Calculated properties

| Formula | System | Method | Remark | Electron-impact total ionization cross section (TICS) at 12 eV [Å²] | Electron-impact total ionization cross section (TICS) at 15 eV [Å²] | Electron-impact total ionization cross section (TICS) at 20 eV [Å²] | Electron-impact total ionization cross section (TICS) at 30 eV [Å²] | Electron-impact total ionization cross section (TICS) at 50 eV [Å²] | Electron-impact total ionization cross section (TICS) at 70 eV [Å²] |
|---|---|---|---|---|---|---|---|---|---|
| gaseous Ge(OH)(hfac) | name: (hexafluoroacetylacetonato)(hydroxo)germanium | binary-encounter-Bethe (BEB) theory on G0W0 levels//ωB97X-D3(BJ) | not checked against measurements | 0.418 | 1.55 | 4.89 | 11.8 | 19.1 | 21.9 |
| gaseous GeCl4(NHMe2) | name: tetrachloro(dimethylamine)germanium | binary-encounter-Bethe (BEB) theory on G0W0 levels//ωB97X-D3(BJ) | not checked against measurements | 0.482 | 3.51 | 9.51 | 17.8 | 24.4 | 25.5 |
| gaseous Al(nPr)Cl2 | name: dichloro(propyl)aluminium | binary-encounter-Bethe (BEB) theory on G0W0 levels//ωB97X-D3(BJ) | not checked against measurements | 0.188 | 2.28 | 6.77 | 12.9 | 17.5 | 18.3 |
| gaseous HfCl2(OMe)2 | name: dichlorodimethoxohafnium | binary-encounter-Bethe (BEB) theory on G0W0 levels//ωB97X-D3(BJ) | not checked against measurements | 0.284 | 2.70 | 7.25 | 13.7 | 19.1 | 20.3 |